With r2SCAN, we obtain for the Pb_{Ga} defect in hexagonal YGaO₃ (P6₃cm, No. 185) (substitution level 1/6) a M_tot per cell of 1 Bohr magnetons and a maximum local spin moment of 0.210 Bohr magnetons.
Calculations on rhombohedral Sc₃BiN (R-3m, No. 166) with r2SCAN (remark: doubtful: the k-mesh, or the interpolation on it, may be too coarse) yield an a-axis length of 6.344 Å and a length of lattice vector c of 7.778 Å.
Calculations on the (110) face of tetragonal TiNb₂Mn₃ (P4/mmm, No. 123) (film thickness 4.2 Å) with mBEEF (remark: doubtful) yield a work function φ of 4.27 eV.
Calculations on the V_{Y}× defect (next to 2 As, 3 Bi and 1 Sb) in triclinic Y₆As₂SbBi₃ (P-1, No. 2) (periodic cell with 36 atoms) with MS0 yield a density of electronic states g(E) within roughly 0.4 eV on either side of the Fermi level of 0.276 states/eV per atom.
Calculations on the Pb_{Sn} defect (site 3 of 4) in tetragonal MgLa₂Sn₉ (P4/mmm, No. 123) (substitution level 1/18) with rev-vdW-DF2 yield a substitution energy of 0.19 eV.
Calculations on the V_{C}× defect (site 3 of 5) in trigonal NbW₃MoC₅ (P3m1, No. 156) (40-site supercell, all Δμ = 0 relative to the elemental phases) with PET-MAD-S 1.6 (machine-learned potential) yield a formation energy E_f of 2.36 eV.
Calculations on the (010) face of orthorhombic ordered Cd₀.₅Zn₀.₅O (Pna2₁, No. 33) (film thickness 3.4 Å) with HSE06 yield a calculated min. direct gap of 3.434 eV.
Calculations on a (10-10) film of Ba7Sr4Ca (about 12 Å thick (on the ordered crystal's own axes), with Rb for the outermost Ba) with PBEsol yield a work function φ of 2.26 eV.